Computed values

| Crystal | System | Method | Remark | Mean bond length ⟨r⟩ of the stretching bonds [angstrom] |
|---|---|---|---|---|
| α-cristobalite SiO2(101) surface with 4.9 single silanol groups per nm² | band of the C-O stretch of CO bonded to Ru (the lower in wavenumber of 2 such; one mode per cell) at the reacting site after the step O-H* + RuCpEt(CO)2 → O-Ru(C5H5)(CO)2* + C2H6, 1.6 nm² surface cell | DFT-PBEsol | the product may have lower forms | 1.160 |